Computed values

## bismuth zinc titanate (space group C2/m, no. 12)
r2SCAN+D4 results
magnetic moment: 0.00 μB/atom

## ScInSb2 (scandium indium antimonide) (space group P1, no. 1)
r2SCAN+rVV10 results
magnetic moment: 0.00 μB/atom